Q: What does HISS give for the (100) surface plane of MgCd2S2Se (Imm2, #44) (8.3 Å thick layer)?
A: The electron affinity is 3.68 eV.

Task: estimate the r2SCAN+SOC result for Sr2Cu (I4/mcm, #140).
Answer: density of states within about 0.2 eV of the Fermi level 0.785 states/eV per atom

Task: estimate the HSE12s result for MgIr2Zn6 (R-3m, #166).
Answer: density of states within about 0.2 eV of the Fermi level 0.207 states/eV per atom

Q: What does AM05 give for a bromine-for-sulfur substitution (site 7 of 8) in ordered Mg0.25Zn0.75S (P3m1, #156) (substitution level 1/24) (remark: doubtful)?
A: The net spin moment of the cell is 0.002 μB and the largest spin moment on one atom is 0.000 μB.

Task: estimate the r2SCAN result for RuAgF6 (R-3).
Answer: largest spin moment on one atom 2.101 μB

Q: What does PBEsol give for RuZnO4 (P2/c, #13)?
A: The density of states within about 0.4 eV of the Fermi level is 0.632 states/eV per atom.

Q: What does LDA give for the (100) surface of Hf4AlP (I422) (13.1 Å film) (remark: doubtful: it includes the strain energy of another functional's geometry)?
A: The surface energy is 2.68 J/m².

Q: What does r2SCAN give for the (10-10) surface plane of SrAgCu2Sb2 (P-3m1, #164) (15.2 Å thick layer)?
A: The mean distance to the nearest neighbour is 2.700 Å, the distance between the film's outermost nuclei is 14.52 Å and the shortest distance between two atoms is 2.431 Å.